{"formula": "CHCHCCH(O)CH₂CH₂CC(ads) on Rh(100)", "xc": "rev-vdW-DF2", "shortest bond from adsorbate C to surface Rh [Å]": 1.99, "shortest bond from adsorbate O to surface Rh [Å]": 2.08, "longest C-C bond length within the adsorbate [Å]": 1.56, "C-O bond length within the adsorbate [Å]": 1.44}